Simulation summary

- Zr2Ta2WC5 (C2/m), neutral H interstitial, 30 atoms per supercell: r2SCAN+SOC N(E) within ~0.4 eV of EF 0.281 states/eV per atom
- MgPtPdAu (Pmmm): MGGAC N(E) within ~0.4 eV of EF 0.480 states/eV per atom
- Nb2MoVS8 (Pmm2): r2SCAN+D3(BJ) N(E) within ~0.4 eV of EF 0.350 states/eV per atom, spin polarisation in the vicinity of the Fermi level -9.96 %, maximum local spin moment 1.331 Bohr magnetons
- Ta3Ru (P4/mmm): optB86b-vdW N(E) within ~0.4 eV of EF 0.568 states/eV per atom